Computed values

At the DFT-r2SCAN level, orthorhombic TaNb<sub>2</sub>Ru<sub>5</sub>(100) (Pbam) (t<sub>film</sub> = 8.1 Å) shows a mean nearest-neighbour distance of 2.559 Å, a film thickness (nucleus to nucleus) of 6.990 Å and a shortest interatomic distance d<sub>min</sub> of 2.425 Å.
According to r2SCAN+D3(BJ), a sheet of ScTeSe4 (C2/m) (1 layer) has a mean nearest-neighbour distance of 2.705 Å, a separation of the outermost nuclei along the surface normal of 3.243 Å, a lattice constant a of 3.748 Å and a b lattice parameter of 6.730 Å.
At the DFT-HSE06 level, the (001) surface of Sc2MoO6 (P42/mnm) (13.9 Å film) shows a mean nearest-neighbour distance of 1.923 Å, a film thickness (nucleus to nucleus) of 12.10 Å and a shortest interatomic distance d<sub>min</sub> of 1.831 Å.
At the DFT-r2SCAN level, the (010) surface of In4PAs3 (Cm) (6.4 Å film) shows a mean nearest-neighbour distance of 2.590 Å, a film thickness (nucleus to nucleus) of 4.826 Å and a shortest interatomic distance d<sub>min</sub> of 2.520 Å.
At the DFT-r2SCAN level, the (11-20) surface of KPtF6 (R-3) (7.4 Å film) shows a mean nearest-neighbour distance of 2.015 Å, a film thickness (nucleus to nucleus) of 6.749 Å and a shortest interatomic distance d<sub>min</sub> of 1.897 Å.
At the DFT-PBEsol level, a (010) film of TiCoNi<sub>2</sub>Al<sub>2</sub> (thickness ≈ 12 Å, indices referred to the ordered cell, Cu substituted for the outermost Al) shows a mean nearest-neighbour distance of 2.419 Å, a separation of the outermost nuclei along the surface normal of 10.10 Å and a distance from a substituted site to the nearest host atom in the film of 2.488 Å.
At the DFT-r2SCAN level, rhombohedral Zr<sub>2</sub>W<sub>2</sub>C<sub>3</sub>(11-20) (R-3m) (t<sub>film</sub> = 7.8 Å) shows a mean nearest-neighbour distance of 2.125 Å and a film thickness (nucleus to nucleus) of 6.587 Å.
At the DFT-r2SCAN level, tetragonal RhSn<sub>2</sub>(101) (I4/mcm) (t<sub>film</sub> = 6.4 Å) shows a mean nearest-neighbour distance of 2.687 Å, a film thickness (nucleus to nucleus) of 4.891 Å and a shortest interatomic distance d<sub>min</sub> of 2.649 Å.
According to DFT-PBEsol, rhombohedral Ta<sub>3</sub>Nb<sub>4</sub>Co<sub>6</sub>(10-11) (R-3m) (t<sub>film</sub> = 12.6 Å) has a mean nearest-neighbour distance of 2.497 Å, a film thickness (nucleus to nucleus) of 11.77 Å and a shortest interatomic distance d<sub>min</sub> of 2.355 Å.
At the DFT-r2SCAN level, monoclinic Ta<sub>3</sub>Mo(100) (C2/m) (t<sub>film</sub> = 13.8 Å) shows a mean nearest-neighbour distance of 2.740 Å, a film thickness (nucleus to nucleus) of 11.38 Å and a shortest interatomic distance d<sub>min</sub> of 2.688 Å.
At the DFT-r2SCAN level, tetragonal FeCoPt<sub>4</sub>Ni<sub>4</sub>(110) (P4mm) (t<sub>film</sub> = 3.8 Å) shows a mean nearest-neighbour distance of 2.469 Å, a film thickness (nucleus to nucleus) of 2.536 Å and a shortest interatomic distance d<sub>min</sub> of 2.367 Å.
According to DFT-r2SCAN, tetragonal MgMnP(100) (P4/nmm) (t<sub>film</sub> = 5.6 Å) has a mean nearest-neighbour distance of 2.441 Å, a film thickness (nucleus to nucleus) of 3.998 Å and a shortest interatomic distance d<sub>min</sub> of 2.356 Å.
According to DFT-r2SCAN, monoclinic Ba<sub>3</sub>Zn<sub>4</sub>Ge<sub>2</sub>(110) (C2/m) (t<sub>film</sub> = 8.2 Å) has a mean nearest-neighbour distance of 2.715 Å, a film thickness (nucleus to nucleus) of 7.204 Å and a shortest interatomic distance d<sub>min</sub> of 2.395 Å.
At the DFT-r2SCAN level, monoclinic ordered Ta<sub>0.5</sub>Nb<sub>0.5</sub>P(010) (Pc) (t<sub>film</sub> = 9.4 Å) shows a mean nearest-neighbour distance of 2.470 Å, a film thickness (nucleus to nucleus) of 8.483 Å and a shortest interatomic distance d<sub>min</sub> of 2.363 Å.
According to DFT-r2SCAN, monoclinic TiWSi<sub>4</sub>(100) (C2/m) (t<sub>film</sub> = 13.6 Å) has a mean nearest-neighbour distance of 2.499 Å, a film thickness (nucleus to nucleus) of 12.27 Å and a shortest interatomic distance d<sub>min</sub> of 2.367 Å.
At the DFT-r2SCAN level, trigonal HgZn<sub>3</sub>STe<sub>3</sub>(11-20) (P3m1) (t<sub>film</sub> = 8.5 Å) shows a mean nearest-neighbour distance of 2.506 Å, a film thickness (nucleus to nucleus) of 7.551 Å and a shortest interatomic distance d<sub>min</sub> of 2.244 Å.
At the r2SCAN+D3(BJ) level, a sheet of monoclinic Hf<sub>2</sub>TaSe<sub>3</sub>Te<sub>3</sub> (Cm) (2 monolayers) shows a mean nearest-neighbour distance of 2.694 Å, a separation of the outermost nuclei along the surface normal of 10.28 Å and an average interlayer distance d of 6.638 Å.
At the DFT-HSE06 level, the (100) surface of Cs2TiClBr5 (I4mm) (3.7 Å film) shows a mean nearest-neighbour distance of 2.714 Å, a film thickness (nucleus to nucleus) of 3.586 Å and a shortest interatomic distance d<sub>min</sub> of 2.318 Å.
According to DFT-r2SCAN, trigonal Rh<sub>2</sub>In<sub>2</sub>Sn(10-10) (P-3m1) (t<sub>film</sub> = 11.5 Å) has a mean nearest-neighbour distance of 2.682 Å, a film thickness (nucleus to nucleus) of 10.31 Å and a shortest interatomic distance d<sub>min</sub> of 2.581 Å.
According to DFT-PBEsol, tetragonal Pu<sub>2</sub>Rh<sub>2</sub>In(100) (P4/mbm) (t<sub>film</sub> = 3.7 Å) has a mean nearest-neighbour distance of 2.623 Å, a film thickness (nucleus to nucleus) of 2.631 Å and a shortest interatomic distance d<sub>min</sub> of 2.581 Å.
According to DFT-r2SCAN, orthorhombic ScAgGa(100) (Immm) (t<sub>film</sub> = 8.9 Å) has a mean nearest-neighbour distance of 2.708 Å, a film thickness (nucleus to nucleus) of 6.966 Å and a shortest interatomic distance d<sub>min</sub> of 2.526 Å.
According to DFT-r2SCAN, cubic Ti<sub>2</sub>Rh<sub>6</sub>B(111) (Fm-3m) (t<sub>film</sub> = 9.0 Å) has a mean nearest-neighbour distance of 2.154 Å, a film thickness (nucleus to nucleus) of 6.745 Å and a shortest interatomic distance d<sub>min</sub> of 2.001 Å.
According to DFT-PBEsol, a (100) film of Ta<sub>4</sub>W (thickness ≈ 7 Å, indexed as {210} in the underlying cubic cell, Nb substituted for the outermost Ta) has a mean nearest-neighbour distance of 2.694 Å, a separation of the outermost nuclei along the surface normal of 6.135 Å and a distance from a substituted site to the nearest host atom in the film of 2.646 Å.
According to DFT-r2SCAN, the (001) surface of YNiAu (P21/c) (3.4 Å film) has a mean nearest-neighbour distance of 2.546 Å, a film thickness (nucleus to nucleus) of 2.328 Å and a shortest interatomic distance d<sub>min</sub> of 2.348 Å.
At the DFT-HSE06 level, tetragonal ordered Ba<sub>0.5</sub>Ca<sub>0.5</sub>Te<sub>2</sub>(100) (P4/nbm) (t<sub>film</sub> = 10.3 Å) shows a mean nearest-neighbour distance of 2.979 Å, a film thickness (nucleus to nucleus) of 9.124 Å and a shortest interatomic distance d<sub>min</sub> of 2.765 Å.
At the DFT-HSE06 level, rhombohedral YScAl<sub>2</sub>N<sub>4</sub>(11-20) (R3m) (t<sub>film</sub> = 7.8 Å) shows a mean nearest-neighbour distance of 2.021 Å, a film thickness (nucleus to nucleus) of 6.848 Å and a shortest interatomic distance d<sub>min</sub> of 1.923 Å.
According to DFT-PBEsol, the (010) surface of β-B2O3 (Cmc21) (6.9 Å film) has a mean nearest-neighbour distance of 1.396 Å, a film thickness (nucleus to nucleus) of 5.629 Å and a shortest interatomic distance d<sub>min</sub> of 1.337 Å.
According to DFT-r2SCAN, double perovskite LiLa<sub>2</sub>ReO<sub>6</sub>(010) (t<sub>film</sub> = 8.5 Å) has a mean nearest-neighbour distance of 1.998 Å, a film thickness (nucleus to nucleus) of 7.846 Å and a shortest interatomic distance d<sub>min</sub> of 1.772 Å.
At the DFT-PBEsol level, the (11-20) surface of Ru5Co2 (R-3m) (6.6 Å film) shows a mean nearest-neighbour distance of 2.462 Å, a film thickness (nucleus to nucleus) of 5.098 Å and a shortest interatomic distance d<sub>min</sub> of 2.308 Å.
According to DFT-HSE06, orthorhombic Ba<sub>2</sub>MgBi<sub>2</sub>(110) (Cmc2<sub>1</sub>) (t<sub>film</sub> = 4.8 Å) has a mean nearest-neighbour distance of 3.082 Å, a film thickness (nucleus to nucleus) of 4.247 Å and a shortest interatomic distance d<sub>min</sub> of 2.845 Å.
At the DFT-PBEsol level, a (10-10) film of Sc3Pt2Ga3 (about 12 Å thick (on the ordered crystal's own axes), with Pd for the outermost Pt) shows a mean nearest-neighbour distance of 2.699 Å, a separation of the outermost nuclei along the surface normal of 10.35 Å and a distance from a substituted site to the nearest host atom in the film of 2.684 Å.
At the DFT-r2SCAN level, orthorhombic Co<sub>2</sub>Pt<sub>2</sub>Cu(010) (Imm2) (t<sub>film</sub> = 5.4 Å) shows a mean nearest-neighbour distance of 2.486 Å, a film thickness (nucleus to nucleus) of 3.839 Å and a shortest interatomic distance d<sub>min</sub> of 2.444 Å.